cubic C (Fd-3m, no. 227), substitutional nitrogen paired with hydrogen in an interstitial position, charge +1, spin 1/2, about C3v symmetry, nucleus: C with 1 H at 1.20 Å and 3 C at 1.48 Å, with the most spin
functional: HSE06
¹³C hyperfine tensor eigenvalue with the smallest absolute value: 14.8 MHz
principal ¹³C hyperfine coupling constant of intermediate magnitude: 14.8 MHz
¹³C hyperfine tensor eigenvalue with the largest absolute value: 210 MHz
part of the ¹³C hyperfine constant a<sub>iso</sub> due to core-electron spin polarization: -76.8 MHz

4H-SiC (P6<sub>3</sub>mc, no. 186), arsenic atom occupying a silicon lattice site paired with oxygen in an interstitial position, 4H polytype, charge 0, spin 1/2, on the quasi-cubic site of Si, about C1 symmetry, nucleus: C with 4 Si at 1.89 Å, 3.51 Å from the atom with the most spin
functional: HSE06
remark: this charge is never the stable one; probably depends on the cell's size
¹³C hyperfine tensor eigenvalue with the smallest absolute value: 33.3 MHz
principal ¹³C hyperfine coupling constant of intermediate magnitude: 33.4 MHz
¹³C hyperfine tensor eigenvalue with the largest absolute value: 33.5 MHz
part of the ¹³C hyperfine constant a<sub>iso</sub> due to core-electron spin polarization: 1.00 MHz